Simulation summary

1. In₂ZrBr₆ (R-3): DSH calculated band gap 3.41 eV
2. UCo₃ (R-3m): r²SCAN-L density of states within about 0.4 eV of the Fermi level 1.571 states/eV per atom
3. MgCd6S3Se4 (R3m): DFT-r2SCAN volume 21.5 Å³/atom
4. SrCoCu₄ (P-6m2): DFT-PBEsol net moment 0.14 μB/atom
5. Sc₂Ni₂Zn (Immm), under biaxial strain of -1.5% in the (010) plane: EV93 density of states within about 0.2 eV of the Fermi level 0.648 states/eV per atom
6. BaNiO₃ (P6₃mc), under biaxial strain of +1.5% in the (0001) plane: PET-MAD-S 1.6 (machine-learned potential) (remark: doubtful) energy relative to the unstrained cell 3.946 meV/atom, mean in-plane stress, positive in tension 3.068 GPa
7. VSi₂ (Fm-3m): r²SCAN+SOC net moment 0.75 μB/atom
8. FeSi₂ (Cmce), under biaxial strain of -3% in the (010) plane: DFT-r2SCAN (remark: doubtful: two programs disagree under PBEsol) mean electron mass 4.43 m_e